First-principles data

With PBE+D3(BJ), we obtain for a sheet of 1T-HfSe2 [P-3m1] (3 layers) a valence band maximum below the vacuum level of 5.43 eV.

With PBEsol, we obtain for the (11-20) surface plane of hexagonal CsInO2 [P6_3/mmc] (8.5 Å thin film) a valence band maximum below the vacuum level of 3.46 eV.

With PBEsol, we obtain for a 2D sheet of AlGa5Se5S (remark: doubtful) a valence band maximum below the vacuum level of 5.90 eV.

With revPBE, we obtain for the (110) surface of zinc-blende CdTe [F-43m] (11.7 Å film) a valence band maximum below the vacuum level of 5.20 eV. In the lab, it shows an ionisation energy of 5.78 eV ((110) face, photothreshold).

With HSEsol, we obtain for the (0001) surface plane of rhombohedral ScInO3 [R-3] (4.8 Å thin film) a valence band maximum below the vacuum level of 6.35 eV.

Calculations on the (11-20) surface plane of rhombohedral Al2CO [R3m] (9.7 Å thin film) with PBEsol yield a valence band maximum below the vacuum level of 4.92 eV.

With HSE06, we obtain for a 2D sheet of rhombohedral Bi2SSe2 [R-3m] (1L) a valence band maximum below the vacuum level of 6.42 eV.

Calculations on the (001) surface plane of Ruddlesden-Popper Ba2SnO4 (6.6 Å thin film) with HSE06@PBE yield a valence band maximum below the vacuum level of 4.88 eV.

Calculations on the (11-20) surface plane of rhombohedral YAlO3 [R-3c] (10.6 Å thin film) with r2SCAN yield a valence band maximum below the vacuum level of 6.80 eV.

Calculations on the (001) surface plane of orthorhombic HfO2 [Pbca] (15.1 Å thin film) with HSE06@PBE yield a valence band maximum below the vacuum level of 8.36 eV.

With PBEsol, we obtain for the (010) surface of Pt3Se4Te2 [C2/m] (3.9 Å film) a valence band maximum below the vacuum level of 5.10 eV.

Calculations on a 2D sheet of β-GaSe (1L) with r2SCAN yield a valence band maximum below the vacuum level of 6.14 eV. In experiments on GaSe (phase not stated), the ionisation energy is 5.4 eV.

With PBEsol, we obtain for the (100) surface plane of orthorhombic Ga2AsCl [Pmn2_1] (8.0 Å thin film) a valence band maximum below the vacuum level of 5.31 eV.

Calculations on the (100) surface plane of monoclinic Mg5CdO6 [C2/m] (13.9 Å thin film) with PBE+D3 yield a valence band maximum below the vacuum level of 4.54 eV.

With HSEsol, we obtain for a 2D sheet of BiSbSeTe2 (remark: doubtful) a valence band maximum below the vacuum level of 5.99 eV.

With HSE06, we obtain for the (001) surface plane of KCl (6.2 Å thin film) a valence band maximum below the vacuum level of 7.21 eV. Measurements on KCl (Fm-3m) find an ionisation energy of 8.72 eV (photoelectric threshold).